Computed values

Ge₃Se₂Br₂ (No. 8) was studied in HSE06, where its calculated direct gap Eg^dir equals 1.23 eV. When NaBi (P4/mmm) is measured, the formation enthalpy is -15.6 kcal/mol (298 K). Within r2SCAN+rVV10, NaBi (Pm-3m) (no spin) is found to have an enthalpy of formation of -0.30 eV/atom. RbBiO₂ (No. 46) was studied in r2SCAN, where its enthalpy of formation equals -1.38 eV/atom. Within r2SCAN, Pd₂AgBi (No. 225) is found to have a calculated electronic band gap of 0.00 eV. Cd(IO3)2 (Pca21) was studied in HSE06, where its calculated electronic band gap equals 4.72 eV. When LiAlO2 (phase not stated) is measured, the refractive index is 1.6038 (at 589 nm, least principal value). α-LiAlO₂ (No. 166) (gap: HSE06, wavelength: 589, thickness: 500) was studied in r2SCAN with independent particles and HSE06's gap, at long wavelengths, where its n(0) (IPA) equals 1.67 and its static birefringence Δn (IPA) equals 0.020. Within r2SCAN, ScTi₂B₄C (No. 166) is found to have a cell volume per atom of 9.5 Å³/atom. Within r2SCAN, rhombohedral KNbO₃ (No. 160) is found to have a conduction-band effective mass of 1.03 m₀. Within r2SCAN, BaAu2 (P6/mmm) is found to have a T_vis (daylight, 10 nm thick film) of 37 %. Within r2SCAN, DyHS (No. 187) is found to have a mass density of 7.19 g/cm^3 and a formation energy with respect to competing phases of -89 meV atom⁻¹. V5OsSi2 (P-4m2) was studied in PBEsol, harmonic, where its PBEsol frequency of the lowest zone-center optical mode (imaginary given as negative) equals 173 cm⁻¹, its PBEsol maximum zone-center phonon frequency without the nonanalytic term equals 392 cm⁻¹, its PBEsol frequency of the softest cell-doubling mode (negative values denote imaginary modes) equals 113 cm⁻¹, its PBEsol frequency of the most unstable phonon mode (negative, or 0 if no mode is unstable) equals 0 cm⁻¹, its PBEsol highest phonon frequency ω_max equals 427 cm⁻¹ and its centroid of the PBEsol phonon density of states equals 267 cm⁻¹. As measured, Cd2GeO4 (Pnma) has a density of 6.4 g/cm³ (olivine, direct density measurement). Within r2SCAN, olivine Cd₂GeO₄ is found to have a mass density of 6.24 g/cm^3, a formation energy with respect to competing phases of -33 meV atom⁻¹ and an E_coh of 4.05 eV/atom. Within r2SCAN+U, Ca₂CoMnO₆ (No. 148) is found to have a calculated direct gap Eg^dir of 0.51 eV. Within r2SCAN, KTaSe2 (P63/mmc) is found to have an enthalpy of formation of -1.08 eV/atom. In2MoS2 (P3m1) was studied in r2SCAN+rVV10, where its range of the plasma energy ħω_p over all directions (highest minus lowest) equals 6.54 eV. Within PBE, Y2RuIn (P4/mmm) is found to have a magnetic moment of 0.00 Bohr magnetons per atom.